Computed values

| compound | system | method | remark | result |
|---|---|---|---|---|
| a free-standing (100) film of 6 cation layers cut from polar orthorhombic (Pca21) Hf0.5Zr0.5O2 | polar axis c, Hf and Zr in alternate planes, with 1 HCl taken up on each face per 26 Å² cell | HSE06 on r2SCAN+rVV10 geometries | not checked against measurements; sensitive to the arrangement of H | E_vac at the face with positive polarisation charge referenced to E_vac at the face with negative polarisation charge -0.23 eV; change in ionization potential relative to the bare film (from the bulk VBM, averaged over both surfaces) 0.57 eV |
| Pca2₁ Hf₀.₅Zr₀.₅O₂ with 6.25% La on cation sites, compensated by vacancies on 1.56% of O sites | (001) thin film, in-plane biaxial strain -3%, one Hf₁₅Zr₁₅La₂O₆₃ quasirandom supercell, homogeneous ferroelectric switching along the Pbcm path in which O²⁻ penetrates the cation planes | HSE06 on r2SCAN+rVV10 geometries | - | calculated band gap (at the transition state) 4.95 eV |
| clean W(110) | inhibitor layer of trimethylamine (bound by NMe3 → C3H8N* + ½ H2), lateral cell area: 1.48 nm² | r2SCAN+rVV10 | this method missed its lab check on layers' densities and losses; its electronic state is in doubt | differential adsorption reaction energy per molecule, 2.7 → 3.4 molecules/nm² (negative = exothermic) -0.41 eV; differential adsorption reaction energy per molecule, 3.4 → 4 molecules/nm² (negative = exothermic) -0.15 eV |
| OH⁻ attack on SiH(SiH₃)₂-H (a cluster representing silicon) with Si–H cleavage in water | no further explicit waters, etchant at 1 mol/L, associative path | r2SCAN-D4/SMD//B3LYP-D4 | this method missed its lab check; with so few waters the separated reactants lie too high, so the etchant seems too reactive | Gibbs free energy of the reactant complex relative to the separated reactants at 25 °C 16.6 kJ/mol; activation free energy from the separated reactants to the first transition state (Si–O bond formation) at 25 °C 24.7 kJ/mol; relative Gibbs energy of the intermediate adduct (25 °C, separated reactants taken as zero) -21.7 kJ/mol; ΔG(TS2, Si–H cleavage + H transfer) vs. separated reactants at 25 °C 16.1 kJ/mol; relative Gibbs energy of the post-reaction complex (25 °C, separated reactants as zero) -85.4 kJ/mol |
| rs-AlN with 41.7 cation% Sc | stress-free, Al₂₈Sc₂₀N₄₈ SQS supercell, one configuration | HSE06 on r2SCAN+rVV10 geometries | the same calculation in r2SCAN+rVV10 missed its lab check | ΔE vs. wurtzite (B4) -10.0 meV per formula unit |
| aqueous-phase ligand substitution step [Ni(H₂O)₆]²⁺ + CH₅N ⇄ [Ni(CH₅N)(H₂O)₅]²⁺ + H₂O | ligand, in any protonation state: methylamine | LC-ωPBE-D3(BJ)/SMD//B3LYP-D4 with no outer waters | the same calculation in ωB97M-V/SMD missed its lab check; the method's mean absolute error on like measurements is 8.8 log units | log stability constant (log₁₀ K) at 25 °C 6.3 |
| methylated amorphous SiO₂ with 2.8 Si-CH₃/nm² and 1.4 OH/nm² (model of SiOCH) | reaction O-H* + RuCpEt(CO)2 → O-Ru(C5H5)(CO)2* + C2H6 (RuCpEt(CO)2 = dicarbonyl(cyclopentadienyl)(ethyl)ruthenium) at a full inhibitor layer of acetic acid (bound by AcOH + OH* → C2H3O2* + H2O; 0.7 per nm²), 1.45 nm² surface unit cell, gas-phase pressure of 10 Pa | transition-state theory on rev-vdW-DF2//r2SCAN+rVV10 | not checked against measurements; one patch of a glass that a learned potential made; the slab may have a lower form; with estimated vibrations | common logarithm of the net per-site reaction rate in s⁻¹ at 150 °C, competition from other reactions ignored -21.9; common logarithm of the net per-site reaction rate in s⁻¹ at 250 °C, competition from other reactions ignored -18.0; common logarithm of the net per-site reaction rate in s⁻¹ at 350 °C, competition from other reactions ignored -15.3 |
| isolated neutral Co–Te diatomic system | most stable electronic state found, E = 0 for the dissociated atoms | scalar-relativistic LDA | not checked against measurements | two-body interaction energy at 2.2 Å separation -4.293 eV |